First-principles data

HgI₂ [Pnma, No. 62]
functional: a calculation of effective masses (r²SCAN on HSE06+D3's structure, without spin-orbit coupling)
hole effective mass in the lightest direction: 1.01 m_e
hole effective mass in the heaviest direction: 8.88 m_e
vertical energy spacing from the valence band edge to the next band below: 0.09 eV
smallest splitting between the lowest and next conduction bands near the conduction band minimum: 0.17 eV
minimum VB1–VB2 splitting over states near the VBM: 0.00 eV
observed: HgI2 (phase not stated): hole mass = 1.55 m_e (along c, polaron mass, at 5 K or lower, cyclotron resonance)

LiBeB [P2₁/m, No. 11]
functional: linear response in PBEsol
λe-ph: 0.24

PtSiS [P21/c]
functional: r²SCAN
magnetic moment per atom: 0.00 μ_B/atom

H2O [Cmc21]
functional: r²SCAN
ΔHf: -1.04 eV per atom
observed: H2O (ice I (hexagonal), P63/mmc): formation enthalpy = -292.72 kJ/mol (273 K)

K₂CdP₂O₇ [C2/c, No. 15]
functional: r²SCAN
highest zone-centre vibrational wavenumber excluding the longitudinal-optical (LO) shift: 1160 cm^-1
Raman shift of the strongest line from 120 to 400 cm⁻¹: 258 cm^-1
Raman scattering efficiency of the strongest peak in the 120–400 cm⁻¹ range: 25.5 10⁻⁹ per cm and steradian
total Raman scattering efficiency in the 120–400 cm⁻¹ range (excluding LO modes): 39.9 10⁻⁹ per cm and steradian
peak area of the strongest Raman mode in the 120–400 cm⁻¹ region normalized to the area of the entire spectrum: 17 %

GeSbTe₃ [R3m, No. 160]
functional: optB86b-vdW
magnetic moment per atom: 0.00 μ_B/atom

LiY₂Si₂ [P4/mbm, No. 127]
functional: r²SCAN
ΔHf: -0.71 eV per atom

LaPtSi3 [I4mm]
functional: r²SCAN
ΔHf: -0.88 eV per atom

wollastonite (CaSiO3) [P-1]
functional: HSE06
calculated band gap: 6.66 eV

TeOF₂ [P2₁2₁2₁, No. 19]
functional: r²SCAN+rVV10
frequency ω of the phonon with the highest Raman intensity: 691 cm^-1
Raman efficiency of the most intense line above 50 cm⁻¹: 227.5 10⁻⁹ per cm and steradian
total Raman scattering efficiency above 50 cm⁻¹ (excluding LO modes): 1181.9 10⁻⁹ per cm and steradian
integrated intensity of the strongest Raman peak relative to the total above 50 cm⁻¹ (LO modes excluded): 19 %
highest zone-centre vibrational wavenumber excluding the longitudinal-optical (LO) shift: 843 cm^-1

LaNiH₆ [R3̄m, No. 166]
functional: r²SCAN
mean atomic volume: 9.0 Å³ per atom

Ca3Sb5AsO18 [P321]
functional: r²SCAN
magnetic moment per atom: 0.00 μ_B/atom